Simulation summary

Crystal & Symmetry & Method & Resistivity–mean free path product along the worst axis [×10⁻¹⁶ Ω m²] \\
\hline
Ag4Mg2CaSr & R-3m & r2SCAN & 21.0 \\
ScTi2Pt3 & P2/m & r2SCAN & 35.6 \\